First-principles data

Si(001) surface with a 2×1 surface unit cell and Br termination, neutral Ge atom on Si's site, 2.36 nm² supercell by r2SCAN+rVV10 (remark: this method missed its lab check) -> segregation energy to the 6th atomic layer from the 9th (negative = energetically favored) 0.00 eV